HSE06 on r2SCAN+rVV10 geometries gives a vacuum-separated Hf0.5Zr0.5O2 (100) slab containing 6 cation layers and constructed from the monoclinic structure (space group P21/c) (Hf and Zr in alternate planes, with 1 HCl taken up on each face per 27 Å² cell) (remark: not checked against measurements; sensitive to the arrangement of H) a vacuum-level difference ΔE_vac between the two sides (absolute value) of 0.05 eV and an ionisation potential shift relative to the clean slab (measured from the bulk valence band maximum, averaged over the two faces) of 0.91 eV.
LDA on r2SCAN+rVV10 geometries predicts that an isolated slab with 8 metal-atom layers built from bulk ferroelectric Pca21 HfO2 in the (110) orientation (polar axis c, with 1 NH3 taken up on each face per 36 Å² cell) (remark: not checked against measurements; sensitive to the arrangement of H) has a vacuum-level difference ΔE_vac between the two sides (absolute value) of 0.01 eV.